orthorhombic CsDyZnSe3 (space group Cmcm), Ca-for-Dy substitution by r²SCAN+rVV10, against HSE06's band edges (remark: 4f levels left out) -> acceptor level above the VBM 0.41 eV, distance of the deepest charge transition level from the closer band edge 0.41 eV